DFT results

α-PtTi, Pt(4f) photoemission peak, reference: platinum, in space group 225 by r²SCAN => E<sub>B</sub> referred to the Fermi level 72.20 eV, binding energy shift ΔE<sub>B</sub> 1.13 eV, initial-state contribution to the core-level shift 0.62 eV, relaxation contribution to the binding energy shift 0.51 eV
FeNi<sub>2</sub>GeO<sub>6</sub> [P1] by r2SCAN+U and HSE06 (remark: signs depend on the cell's orientation) => piezoelectric strain tensor component d<sub>31</sub> 0.2 pC/N, piezoelectric strain tensor component d<sub>32</sub> 1.0 pC/N, piezoelectric strain tensor component d<sub>33</sub> 0.4 pC/N, piezoelectric strain tensor component d<sub>34</sub> -3.4 pC/N, piezoelectric strain tensor component d<sub>35</sub> 1.1 pC/N, piezoelectric strain tensor component d<sub>36</sub> -0.9 pC/N
YLiSe<sub>2</sub> [R-3m] by r2SCAN + SOC => intrinsic carrier density at 900 K 1e+15 per cm³
Zn<sub>2</sub>SiS<sub>4</sub> [I-42m] by r²SCAN => heat of formation -0.88 eV per atom
α-AlF3 [R-3c], electrons by r2SCAN + SOC => 900 K Seebeck coefficient when doped to 1e+18 carriers per cubic centimeter -559 μV K⁻¹, 900 K Seebeck coefficient when doped to 1e+19 carriers per cubic centimeter -362 μV K⁻¹, 900 K Seebeck coefficient when doped to 1e+20 carriers per cubic centimeter -176 μV K⁻¹
SmK<sub>2</sub>P<sub>2</sub>S<sub>7</sub> [C2] by r2SCAN+rVV10 and r2SCAN => maximum piezoelectric energy-harvesting figure of merit (FOM) 0.11 GPa
YSiTe<sub>3</sub> [P-31m] by r2SCAN+rVV10 => volume 33.2 Å³ per atom
Zr<sub>2</sub>La<sub>2</sub>O<sub>5</sub>Se<sub>2</sub> [I4/mmm] by r²SCAN => La RMS displacement per axis at 0 K 0.034 Å, Zr RMS displacement per axis at 0 K 0.033 Å, O RMS displacement per axis at 0 K 0.060 Å, Se RMS displacement per axis at 0 K 0.040 Å